DFT results

r2SCAN+rVV10 predicts that a single Cu adatom on Ru(0001) (remark: the program warned about an electronic state) has an energy in the hcp hollow less that in the fcc hollow of -0.047 eV.